With PBEsol, we obtain for Ni (No. 229) (remark: doubtful: the cell is unstable against strain in DFT) a c11 of 169.3 GPa, a c12 of 246.0 GPa and a c44 of 173.2 GPa.